Simulation summary

An O atom (bonded to 3 In and 1 Ga; 2.61 Å from the defect) at an O vacancy holding one H (charge +1; as H on metal; the missing O was bonded to 2 In, 1 Ga and 1 Zn; nearest metals In at 2.1 Å, Zn at 2.2 Å, In at 2.2 Å, Ga at 2.5 Å and Zn at 3.0 Å) in amorphous In-Ga-Zn oxide (In:Ga:Zn = 2:1:1) was studied in HSE06 on r²SCAN geometries (remark: such values missed their lab check; a learned potential made the glass; the sign means little, as η is near 1), where its ¹⁷O C_Q equals -1.12 MHz. An O atom (bonded to 4 Zn; 3.62 Å from the defect) at interstitial H (charge +1; as a hydroxyl; nearest metals Zn at 2.4 Å, Zn at 2.5 Å, Zn at 2.5 Å, Zn at 2.5 Å and In at 2.6 Å) in amorphous indium-zinc oxide (1:3 In:Zn) was studied in HSE06 on r²SCAN geometries (remark: such values missed their lab check; a learned potential made the glass), where its ¹⁷O C_Q equals 3.18 MHz. An O atom (bonded to 1 In and 2 Ga at 1.85 to 2.17 Å) in reduced-density amorphous InGaZnO4 (ρ = 5.24 g cm⁻³) (quenched sample no. 5, free of defects) was studied in HSE06 on r²SCAN geometries (remark: such values missed their lab check; a learned potential made the glass), where its ¹⁷O C_Q equals 4.22 MHz. An O atom (bonded to 2 In and 1 Ga; 2.44 Å from the defect) at an O vacancy holding two H (charge 0; as two H on metals; the missing O was bonded to 2 Ga and 1 Zn; nearest metals Ga at 1.7 Å, Zn at 2.0 Å, Ga at 2.0 Å, Ga at 3.1 Å and In at 3.4 Å) in amorphous In-Ga-Zn oxide (In:Ga:Zn = 1:3:2) was studied in r2SCAN (remark: such values missed their lab check; a learned potential made the glass), where its ¹⁷O C_Q equals 4.59 MHz and its quadrupole asymmetry parameter η equals 0.67.